Simulation summary

r2SCAN gives TiSc2Li3S6 (#12) a formation enthalpy of -1.88 eV per atom.

r2SCAN predicts that Al12InMg16 (#8) has a shear modulus of 25.2 GPa, a modulus of elasticity of 65.6 GPa, a Poisson's ratio ν of 0.30, a crystallographic density D_x of 2.39 g/cm3, a bulk modulus −V(∂P/∂V) of 54.3 GPa and an A^U of 0.44.

r2SCAN gives GaHfRu2 (#123) an absorptive part ε_2 of the interband dielectric function averaged from 800 to 2500 nm of 14.

HSE06 predicts that ZrSnO4 (C2/c) has a computed minimum vertical gap between the valence and conduction bands of 5.22 eV, a computed band gap in the presence of spin-orbit coupling of 5.08 eV and a computed E_g^dir (with SOC) of 5.21 eV.